Computed values

tetragonal ordered AlAs0.5Sb0.5 (P-4m2, #115), biaxially strained by +1% in the (001) plane / PBE (remark: without LO-TO splitting) / ω_max(Γ) 347 cm-1
B11 TiAu (P4/nmm, #129) / PBEsol (remark: without LO-TO splitting) / ω_max(Γ) 289 cm-1
L12 HfIr3, biaxially strained by +2.4% in the (001) plane / r2SCAN (remark: without LO-TO splitting) / ω_max(Γ) 166 cm-1
hexagonal PbZnS2 (P63mc, #186) / PET-OMat-S (machine-learned potential) (remark: without LO-TO splitting) / ω_max(Γ) 304 cm-1
TaNbC2 (P-6m2) / r2SCAN (remark: without LO-TO splitting) / ω_max(Γ) 670 cm-1
cristobalite-like boron orthophosphate, 1.5 GPa / PBEsol (remark: without LO-TO splitting) / ω_max(Γ) 1095 cm-1
tetragonal ordered InP0.5Sb0.5 (P-4m2, #115) / PBE+D3 (remark: without LO-TO splitting) / ω_max(Γ) 273 cm-1
alpha-zirconium (P63/mmc, #194), 2 GPa / optB86b-vdW (remark: without LO-TO splitting) / ω_max(Γ) 170 cm-1